Relaxed structures from a DFT study of a free-standing 0.97 nm diameter [100] nanowire of PdSi (Pnma); 28 atoms per repeat

They can include metastable forms, forms that only their symmetry keeps from distorting, and reference structures, such as a clean host or a free molecule. Many lattices were held, and may come from another functional.

A wire (14 Pd and 14 Si atoms), relaxed in PBEsol:
28
Lattice="5.5894 0 0 0 21 0 0 -10.5 18.1865" pbc="T F F"
Si 0.305 6.846 4.102
Si 1.156 4.83 4.867
Si 4.335 5.12 4.876
Pd 2.642 6.616 5.941
Pd 2.797 3.651 6.04
Pd 5.452 6.718 6.601
Pd 5.513 3.623 6.666
Si 3.738 8.161 7.456
Si 3.791 2.138 7.608
Si 3.815 5.193 7.627
Si 1.675 6.768 8.207
Si 1.714 3.525 8.267
Pd 5.555 8.195 9.006
Pd 5.586 2.175 9.151
Pd 5.526 5.204 9.367
Pd 2.746 8.342 9.63
Pd 2.781 2.071 9.807
Pd 2.736 5.191 9.859
Si 4.428 7.011 10.682
Si 4.462 3.448 10.777
Si 0.919 8.398 11.219
Si 0.949 2.096 11.377
Si 1.345 5.257 11.854
Pd 2.68 7.174 12.244
Pd 2.697 3.374 12.346
Pd 5.461 6.797 12.784
Pd 5.472 3.774 12.875
Si 3.671 5.301 13.374

A wire (14 Pd and 14 Si atoms), relaxed in PBEsol:
28
Lattice="5.5894 0 0 0 21 0 0 -10.5 18.1865" pbc="T F F"
Si 4.591 4.036 4.326
Si 4.589 6.462 4.327
Si 1.009 5.25 5.057
Pd 2.783 3.827 5.928
Pd 2.783 6.674 5.928
Pd 5.508 3.668 6.642
Pd 5.508 6.832 6.641
Si 3.791 2.231 7.552
Si 3.843 5.25 7.583
Si 3.791 8.269 7.552
Si 1.748 3.642 8.217
Si 1.747 6.858 8.217
Pd 0.029 2.257 9.096
Pd 0.029 8.243 9.096
Pd 5.547 5.25 9.281
Pd 2.802 2.149 9.728
Pd 2.802 8.351 9.729
Pd 2.755 5.25 9.887
Si 4.496 3.515 10.722
Si 4.496 6.985 10.722
Si 0.987 2.119 11.307
Si 0.987 8.382 11.307
Si 1.534 5.25 12.061
Pd 2.78 3.308 12.317
Pd 2.78 7.192 12.317
Pd 5.546 3.74 12.833
Pd 5.546 6.76 12.833
Si 3.759 5.25 13.409

A wire (14 Pd and 14 Si atoms), relaxed in r2SCAN:
28
Lattice="5.5894 0 0 0 21 0 0 -10.5 18.1865" pbc="T F F"
Si 0.178 6.78 3.985
Si 1.133 4.869 4.853
Si 4.33 5.099 4.887
Pd 2.768 3.666 6.023
Pd 2.646 6.61 5.964
Pd 5.494 3.593 6.639
Pd 5.434 6.748 6.571
Si 3.732 8.199 7.445
Si 3.764 2.131 7.585
Si 3.776 5.199 7.632
Si 1.66 6.794 8.219
Si 1.698 3.506 8.271
Pd 5.559 8.246 8.996
Pd 5.58 2.129 9.129
Pd 5.459 5.205 9.322
Pd 2.754 8.386 9.626
Pd 2.781 2.035 9.796
Pd 2.67 5.194 9.881
Si 4.445 7.03 10.661
Si 4.477 3.424 10.751
Si 0.928 8.425 11.224
Si 0.95 2.06 11.372
Si 1.54 5.264 12.167
Pd 2.728 7.251 12.25
Pd 2.742 3.294 12.347
Pd 5.493 6.797 12.772
Pd 5.503 3.767 12.855
Si 3.726 5.297 13.392
